- α-cristobalite SiO2(101) with 4.9 single silanols per nm², band of the symmetric Ru-C stretch of CH bonded to two C and Ru (mixed with the skeletal bend at Ru bonded to seven C and O; one mode per cell) at the reacting site before the step O-Ru(C5H5)(CO)2* + H2O → O-Ru(OH)(CO)2* + CpH (earlier: RuCpEt(CO)2 binds at O-H and loses Et as C2H6), 1.6 nm² cell: r²SCAN+rVV10 mean bond length ⟨r⟩ of the stretching bonds 2.289 Å, Cartesian spring constant between the bonded atoms along the internuclear axis 3.6 eV/Å²